HgGa4P4Te [R3m], -3.6% equibiaxial strain in (0001) by DFT (PBEsol) (remark: without LO-TO splitting) -> highest optical phonon frequency at Γ 375 1/cm
ZrPt6Si4 [P-6m2], in the ZrNi6Si4 lattice by DFT (PBEsol) (remark: without LO-TO splitting) -> highest optical phonon frequency at Γ 649 1/cm
SnGe3S3Te [Pm] by GLLB-SC -> conduction-band effective mass 1.04 m₀
LiZn2AlS4 [I-42m] by DFT (r2SCAN) -> formation energy per atom -1.24 eV per atom
Cd2HfO4 [C2/m], +0.75% equibiaxial strain in (001) by r2SCAN+rVV10 -> mean atomic volume 13.4 A^3/atom
Ta3Au2 [I4/mmm] by DFT (PBEsol) (remark: without LO-TO splitting) -> highest optical phonon frequency at Γ 183 1/cm
ordered In0.25Ga0.75P [P3m1], -1.2% equibiaxial strain in (10-10) by DFT (r2SCAN) -> energy difference ΔE with respect to the unstrained lattice 3.513 meV/atom, mean in-plane normal stress in the tension-positive convention -2.204 GPa
CaMgTe2 [R-3m], -3.6% biaxial strain in the (0001) plane by MACE-MPA-0 (machine-learned potential) -> energy difference ΔE with respect to the unstrained lattice 21.34 meV/atom, mean in-plane normal stress in the tension-positive convention -3.375 GPa
CuSbSe [Pnma] by r2SCAN+SOC (remark: doubtful: it includes the strain energy of another functional's geometry) -> formation energy per atom -0.16 eV per atom
Lu2C3N6 [C2/m], in the Y2C3N6 lattice by DFT (r2SCAN) -> theoretical E_g 2.81 eV
V7Cr [I4/mmm], -1.5% equibiaxial strain in (001) by DFT (r2SCAN) -> D(E) averaged from about 0.2 eV below to about 0.2 eV above E_F 1.518 states/eV per atom, energy difference ΔE with respect to the unstrained lattice 5.454 meV/atom, mean in-plane normal stress in the tension-positive convention -4.755 GPa
Ta2WB6 [R-3m] by DFT (r2SCAN) -> mean atomic volume 9.0 A^3/atom